DFT results

| Formula | Symmetry | Functional | Result |
|---|---|---|---|
| LiCaP | P63/mmc | r2SCAN+rVV10 | density 2.26 g/cm³; energy above competing phases 26 meV/atom; cohesive energy 3.64 eV/atom |
| IrI₂F₂ | Cmmm, no. 65 | optB86b-vdW | energy of formation -0.9 eV per atom |